Calculated properties

CaFe₂O₄ (Cmcm) by r2SCAN+U -> mean electron mass 4.50 electron masses
Sn₄GeS₅ (I4) by r²SCAN -> mean electron mass 0.32 electron masses
B₂TeO₆ (P2₁/c) by r²SCAN -> mean electron mass 1.40 electron masses
PdC₈O₂N₂H₁₀I₂ (P1̄) by r2SCAN+rVV10 -> mean electron mass 2.10 electron masses
Na₂TiSb₂Se₆ (C2/m) by r2SCAN+rVV10 -> mean electron mass 3.40 electron masses
Bi₃FeCr₂O₁₂ (C2/c) by r2SCAN+U -> mean electron mass 4.10 electron masses
Ba₃Ti₂S₇ (Cmmm) by r2SCAN+rVV10 -> mean electron mass 0.24 electron masses
AmV(PO₄)₂ (C2/m) by r2SCAN+U -> mean electron mass 39.00 electron masses
CaGa2SnO6 (R-3) by r²SCAN -> mean electron mass 0.37 electron masses
ScCrO₃ (P2₁3) by r2SCAN+U -> mean electron mass 7.20 electron masses
LuOCl (R3̄m) by r2SCAN+rVV10 -> mean electron mass 1.40 electron masses
Na₃LiHf₂O₆ (C2/m) by r²SCAN -> mean electron mass 1.20 electron masses
Mg₂InNbO₆ (R3) by r²SCAN -> mean electron mass 1.50 electron masses
K3ScPu2O9 (P-3m1) by r²SCAN -> mean electron mass 9.70 electron masses
Fe(TeO₃)F (P2₁/c) by r2SCAN+U -> mean electron mass 13.00 electron masses
PbMn(SO4)2 (P43212) by r2SCAN+U -> mean electron mass 3.80 electron masses